Compound  Symmetry  Case  Theory  Result
half-Heusler YPtBi  -  -4.5% (111) biaxial strain  r2SCAN meta-GGA  volume 23.8 Å³ per atom
tetragonal Pb2CdSn3Te6  P4/mmm  [110] axis strained uniaxially by -1%  DFT (PBEsol)  ⟨ε_⊥⟩ 0.052 %
orthorhombic HgCd3S2Se2  Pmm2  -  PET-MAD-S 1.6+D3(BJ) (machine-learned potential)  ΔH_f -0.66 eV atom⁻¹
rutile WO2  P42/mnm  -  DFT (PBE)  DOS within ~0.2 eV of E_F 0.252 states/eV per atom